Calculated properties

α-quartz SiO2 (P3221), Tc on Si's site, charge -1, spin 2, about C2 symmetry, nucleus: Tc with 4 O at 1.93 to 1.97 Å, part of the defect and with the most spin by r2SCAN on HSE06 geometries (remark: transition-metal guests' couplings missed their lab check; the orbital term is left out, and may be large) => ⁹⁹Tc Fermi contact coupling -80.0 MHz, technetium-99 anisotropic hyperfine coupling b (A∥ = a + 2b) 9.03 MHz